DFT results

## antifluorite magnesium plumbide, (111) surface, slab thickness = 15.9 Å
DFT-PBE results
average nearest-neighbor distance ⟨dNN⟩: 2.951 Å
height difference between the highest and lowest nuclei in the film: 13.38 Å
shortest interatomic distance: 2.879 Å

## K5Cl3Br2 (R-3m), (11-20) surface, 9.0 Å film
DFT-PBEsol results
average nearest-neighbor distance ⟨dNN⟩: 3.060 Å
height difference between the highest and lowest nuclei in the film: 6.970 Å
shortest interatomic distance: 3.021 Å

## InBP2 (P3m1), (11-20) surface, slab thickness = 3.6 Å
DFT-PBEsol results
average nearest-neighbor distance ⟨dNN⟩: 2.029 Å
height difference between the highest and lowest nuclei in the film: 2.638 Å
shortest interatomic distance: 1.870 Å

## titanium vanadium oxide (TiVO4) (I-4m2), (100) surface, slab thickness = 7.5 Å
DFT-PBE results
average nearest-neighbor distance ⟨dNN⟩: 1.833 Å
height difference between the highest and lowest nuclei in the film: 6.114 Å
shortest interatomic distance: 1.733 Å

## HfNiSi2 (Pmn21), (100) surface, 5.7 Å film
DFT-PBEsol results
average nearest-neighbor distance ⟨dNN⟩: 2.427 Å
height difference between the highest and lowest nuclei in the film: 4.139 Å
shortest interatomic distance: 2.290 Å

## Ru2Si (Pnma), (100) surface, 5.2 Å film
DFT-r2SCAN results
average nearest-neighbor distance ⟨dNN⟩: 2.429 Å
height difference between the highest and lowest nuclei in the film: 4.271 Å
shortest interatomic distance: 2.358 Å

## RuO2 (Pa-3), (110) surface, 3.4 Å film
DFT-PBEsol results
average nearest-neighbor distance ⟨dNN⟩: 1.878 Å
height difference between the highest and lowest nuclei in the film: 2.831 Å
shortest interatomic distance: 1.836 Å

## B1 yttrium nitride, (110) surface, slab thickness = 8.6 Å
DFT-r2SCAN results
average nearest-neighbor distance ⟨dNN⟩: 2.327 Å
height difference between the highest and lowest nuclei in the film: 6.702 Å
shortest interatomic distance: 2.285 Å

## scandium niobium carbide (ScNbC2) (R-3m), (11-20) surface, slab thickness = 4.8 Å
DFT-PBE results
average nearest-neighbor distance ⟨dNN⟩: 2.174 Å
height difference between the highest and lowest nuclei in the film: 3.161 Å
shortest interatomic distance: 2.130 Å

## Pd2GeSi (Pmn2_1), (100) surface, slab thickness = 7.0 Å
DFT-PBEsol results
average nearest-neighbor distance ⟨dNN⟩: 2.406 Å
height difference between the highest and lowest nuclei in the film: 5.121 Å
shortest interatomic distance: 2.342 Å

## AlGaPAs (Pmc2_1), (010) surface, slab thickness = 20.4 Å
DFT-PBEsol results
average nearest-neighbor distance ⟨dNN⟩: 2.380 Å
height difference between the highest and lowest nuclei in the film: 18.60 Å
shortest interatomic distance: 2.350 Å

## PbSnSe2Te (R3m), sheet, 2 layers
rVV10 results
average nearest-neighbor distance ⟨dNN⟩: 2.896 Å
height difference Δz between the highest and lowest atoms: 17.62 Å
average spacing between neighboring layers: 10.02 Å

## NiB (Cmcm), (001) surface, 7.4 Å film
DFT-PBEsol results
average nearest-neighbor distance ⟨dNN⟩: 1.925 Å
height difference between the highest and lowest nuclei in the film: 5.840 Å
shortest interatomic distance: 1.784 Å

## Cu-In-Al compound CuInAl (F-43m), (110) surface, slab thickness = 4.3 Å
DFT-PBE results
average nearest-neighbor distance ⟨dNN⟩: 2.596 Å
height difference between the highest and lowest nuclei in the film: 2.557 Å
shortest interatomic distance: 2.543 Å

## t-zirconia, (100) surface, slab thickness = 16.3 Å
DFT-PBE results
average nearest-neighbor distance ⟨dNN⟩: 2.060 Å
height difference between the highest and lowest nuclei in the film: 14.88 Å
shortest interatomic distance: 2.020 Å

## Y3Si2I (P-3m1), (11-20) surface, slab thickness = 6.2 Å
DFT-PBEsol results
average nearest-neighbor distance ⟨dNN⟩: 2.839 Å
height difference between the highest and lowest nuclei in the film: 4.422 Å
shortest interatomic distance: 2.694 Å

## PtPdGeSi (Pmc2_1), (010) surface, slab thickness = 12.3 Å
DFT-PBE results
average nearest-neighbor distance ⟨dNN⟩: 2.437 Å
height difference between the highest and lowest nuclei in the film: 11.01 Å
shortest interatomic distance: 2.350 Å

## tin dioxide (P3_221), (0001) surface, slab thickness = 10.6 Å
DFT-PBE results
average nearest-neighbor distance ⟨dNN⟩: 1.961 Å
height difference between the highest and lowest nuclei in the film: 8.198 Å
shortest interatomic distance: 1.936 Å

## gallium(II) sulfide, atomically thin sheet
DFT-PBE results
average nearest-neighbor distance ⟨dNN⟩: 2.362 Å
height difference Δz between the highest and lowest atoms: 5.110 Å
lattice parameter a: 3.643 Å
lattice constant b: 21.67 Å
avg. distance from S to its 3 NNs: 2.370 Å

## K (Im-3m), (111) surface, 16.6 Å film
DFT-PBE results
average nearest-neighbor distance ⟨dNN⟩: 4.474 Å
height difference between the highest and lowest nuclei in the film: 14.79 Å
shortest interatomic distance: 4.441 Å

## TiCo (Pm-3m), (110) surface, 12.5 Å film
DFT-PBEsol results
average nearest-neighbor distance ⟨dNN⟩: 2.479 Å
height difference between the highest and lowest nuclei in the film: 10.49 Å
shortest interatomic distance: 2.351 Å

## alpha-cristobalite SiO2 (P41212), (001) surface, 10.6 Å film
DFT-PBEsol results
average nearest-neighbor distance ⟨dNN⟩: 1.594 Å
height difference between the highest and lowest nuclei in the film: 9.617 Å
shortest interatomic distance: 1.519 Å

## hafnium titanium nitride (HfTiN) (Cmmm), (010) surface, slab thickness = 3.7 Å
DFT-PBEsol results
average nearest-neighbor distance ⟨dNN⟩: 2.082 Å
height difference between the highest and lowest nuclei in the film: 2.838 Å
shortest interatomic distance: 2.056 Å

## indium gallium arsenide (InGaAs2) (Pmn2_1), (100) surface, slab thickness = 4.2 Å
DFT-PBEsol results
average nearest-neighbor distance ⟨dNN⟩: 2.457 Å
height difference between the highest and lowest nuclei in the film: 2.693 Å
shortest interatomic distance: 2.402 Å